Calculated properties

| crystal | symmetry | system | functional | remark | result |
|---|---|---|---|---|---|
| W2IrCo | P4/mmm | neutral Co-on-Ir antisite, 32-atom cell | HSE06 | - | density of states within about 0.4 eV of the Fermi energy 0.379 states/eV per atom |
| Rb2MnSe2 | Ibam | - | BEEF-vdW | not the ground state | largest local spin magnetic moment μ$_{spin}$ 4.282 Bohr magnetons |
| weberite-type MgAg$_2$GaF$_7$ | - | Cl$_{\mathrm{F}}$ center (next to 1 Ga), site fraction 1/28 | DD-r2SCANH | - | theoretical largest energy gap near the Fermi level 6.219 eV; theoretical HOMO-LUMO energy gap ΔE$_{HL}$ 6.219 eV |
| Sc$_5$S$_2$ | C2/c, monoclinic | (001) surface plane, 12.4 Å slab | MACE-MPA-0 (machine-learned potential) | - | γ$_{surf}$ 1.13 J m-2 |
| Ca2MgSe3 | Immm | (100) surface, 4.0 Å film | HSE06 | - | ionisation energy 5.45 eV |
| Hf$_2$Au$_2$In | P4$_2$/mnm, tetragonal | - | vdW-DF-cx | - | density of states within about 0.4 eV of the Fermi energy 0.559 states/eV per atom |
| Ba8Te4PS15 | Cm | - | PBEsol+D3(BJ) | doubtful | theoretical largest energy gap near the Fermi level 0.648 eV |
| CuPtF$_6$ | R$\bar{3}$, rhombohedral | (10$\bar{1}$0) surface plane, 7.2 Å slab | PBEsol | - | workfunction 8.12 eV |
| SrCuAs | P6$_3$/mmc, hexagonal | (11$\bar{2}$0) surface plane, 8.4 Å slab | PBEsol | - | γ$_{surf}$ 0.98 J m-2 |
| SrCoSeO6 | P312 | (11-20) surface, 7.3 Å film | PBEsol | - | net magnetic moment μ 0.23 μ_B/atom |
| IrGaGe$_2$ | Cmcm, orthorhombic | - | r2SCAN+SOC | - | density of states within about 0.2 eV of the Fermi energy 0.198 states/eV per atom |
| K$_2$CdGeSe$_4$ | I$\bar{4}$, tetragonal | - | HSE06 | - | cell volume per atom 31.4 A^3/atom |
| Au2Cu3Zn3 | Pmmm | neutral C interstitial, 32-atom cell, from the pure elements | r2SCAN+SOC | doubtful: it includes the strain energy of another functional's geometry | ΔE$_f$ 2.70 eV |
| BaAu$_2$GaAl | P4/nmm, tetragonal | (100) surface plane, 4.6 Å slab | r2SCAN | - | density of states within about 0.2 eV of the Fermi energy 0.607 states/eV per atom |
| cubic Ca$_2$Sn | Fm$\bar{3}$m, cubic | (110) surface plane, 10.6 Å slab | r2SCAN | - | average nearest-neighbour interatomic distance 3.198 Å; geometric slab thickness excluding atomic radii 7.836 Å; minimum nearest-neighbour distance 3.183 Å |
| Ca$_2$Y$_2$Au$_3$ | R$\bar{3}$m, rhombohedral | (10$\bar{1}$1) surface plane, 8.5 Å slab | r2SCAN | - | workfunction 2.89 eV |
| HfNi$_2$Si$_2$ | P4/nmm, tetragonal | Ti$_{\mathrm{Hf}}$ center, site fraction 1/8 | r2SCAN+SOC | - | density of states within about 0.4 eV of the Fermi energy 0.434 states/eV per atom |
| MgSiO$_3$ post-perovskite | Cmcm, orthorhombic | Cr$_{\mathrm{Mg}}$ center, site fraction 1/12 | r2SCAN+rVV10 | - | total magnetization of the cell 4 Bohr magnetons; largest local spin magnetic moment μ$_{spin}$ 3.107 Bohr magnetons |
| SrCa4O5 | C2/m | - | PBEsol | - | bulk modulus 109 GPa |
| RuPtNiAl$_3$ | P4mm, tetragonal | Vac$_{\mathrm{Pt}}^{0}$ center, 24-atom supercell, referenced to the pure elements | r2SCAN | - | ΔE$_f$ 2.07 eV |
| MgTiGa$_2$ | P4/mmm, tetragonal | Ti$_{\mathrm{Ga}}^{0}$ center, periodic cell with 32 atoms | HSE06 | - | density of states within about 0.4 eV of the Fermi energy 0.356 states/eV per atom |
| CrRh$_2$ | I4/mmm, tetragonal | (101) surface plane, 12.9 Å slab | r2SCAN+rVV10 | - | workfunction 4.59 eV |
| Au2Ag7 | P-31m | Ni substituting for Au, 16.7% Ni | r2SCAN+SOC | doubtful | density of states within about 0.4 eV of the Fermi energy 0.286 states/eV per atom |
| HfTiSi | P4/nmm, tetragonal | (001) surface plane, 14.5 Å slab | HSEsol+SOC | doubtful: it includes the strain energy of another functional's geometry | γ$_{surf}$ 2.07 J m-2 |